Computed values

Interstitial C in wolframite InTaO4 [P2/c] was studied in r2SCAN, against HSE06's band edges, where its donor level below the CBM equals 1.78 eV, its acceptor charge transition level referenced to the VBM equals 3.86 eV and its deepest defect level measured from the nearest band edge equals 2.36 eV.